First-principles data

Crystal, Symmetry, Case, Functional, Work function [eV], experimental value
scandium ruthenium carbide Sc₃RuC₄, "C2/m, #12", "(201̄) face, Sc-terminated, with 2 C, Sc and Ru beneath", DFT-r2SCAN, 3.29, -
Sc5Ge3, P63/mcm, "(10-11) surface, ending in half a plane of Sc over Ge, Sc, ScGe, Sc, Ge and 2 Sc", DFT-r2SCAN, 3.34, -
Y₃RuPd₂ intermetallic, "P4/mmm, #123", "(100) face, terminated by half a layer of Y, with RuPd₂ beneath", DFT-r2SCAN, 3.17, -
cobalt boride Co₂₃B₆, "Fm3̄m, #225", "(110) face, Co₉B₂-terminated, with Co beneath", DFT-r2SCAN, 4.60, -
Ba₂Mg₃In₅ intermetallic, "P4̄m2, #115", "(001) face, Ba-terminated, with In beneath", DFT-r2SCAN, 1.97, -
L12 MgAg₃, "Pm3̄m, #221", "(100) face, MgAg-terminated, with 2 Ag beneath", DFT-r2SCAN, 3.82, -
strontium hexaboride (SrB₆), "Pm3̄m, #221", "(100) face, Sr-terminated, with B beneath", DFT-r2SCAN, 2.90, SrB6 (Pm-3m): work function = 2.67 eV (Richardson constant 0.14 A/cm2K2)
pyrochlore Lu₂V₂O₇, "Fd3̄m, #227", "(110) face, terminated by 2 O, with LuV beneath", DFT-r2SCAN, 3.63, -
CaNi₃ intermetallic, "R3̄m, #166", "(011̄2) face, terminated by 3 Ni, with Ca beneath", DFT-r2SCAN, 3.49, -
MnCoAl₁₂ intermetallic, "Amm2, #38", "(011) face, Al-terminated, with 2 Al, 2 Al, Al and Mn beneath", DFT-r2SCAN, 4.09, -
Sc3Si, P42/n, "(110) surface, ending in Sc over Sc and Si", DFT-r2SCAN, 3.08, -
Y₆PdZn₅ intermetallic, "Immm, #71", "(001) face, Y₂Zn₂-terminated, with Y₂Zn₂ beneath", DFT-r2SCAN, 3.59, -
FeCr2S4, C2/m, "(100) surface, ending in Cr over 2 S", DFT-r2SCAN, 5.93, -
yttrium platinum boride YPt₂B, "P6₂22, #180", "(0001) face, YPt₂-terminated, with B beneath", DFT-r2SCAN, 3.88, -
beta-Mn-type Mo₃Al₂C, -, "(110) face, terminated by 2 Mo, with 2 Al beneath", DFT-r2SCAN, 4.35, -
YbPo, "Fm3̄m, #225", "(100) face, YbPo-terminated, with YbPo beneath", r2SCAN+rVV10, 2.90, -
Co₇Al₁₂ intermetallic, "P1̄, #2", "(100) face, Co-terminated, with 2 Al beneath", DFT-r2SCAN, 4.26, -
γ-Ni₃₁Si₁₂, -, "(101̄1) face, terminated by Si (out of NiSi), with Ni beneath", DFT-r2SCAN, 4.76, -
CaYRh₂Zn intermetallic, "Imm2, #44", "(101) face, Ca-terminated, with 2 Rh beneath", DFT-r2SCAN, 2.51, -
ZrTiAs, I4/mmm, "(101) surface, ending in half a plane of Zr over Ti", DFT-r2SCAN, 3.44, -
palladium gold germanide Pd₅AuGe, "P4/mmm, #123", "(001) face, PdAu-terminated, with 2 Pd beneath", DFT-r2SCAN, 5.25, -
Ca₁₃Al₁₄ intermetallic, "C2/m, #12", "(110) face, terminated by half a layer of CaAl₂, with Ca beneath", DFT-r2SCAN, 2.83, -
Pr4Bi3, I-43d, "(110) surface, ending in half a plane of Pr over Bi", r2SCAN+rVV10, 2.84, -
La₄Co₂Sn₅ intermetallic, "C2/m, #12", "(201̄) face, Sn-terminated, with La beneath", DFT-r2SCAN, 3.06, -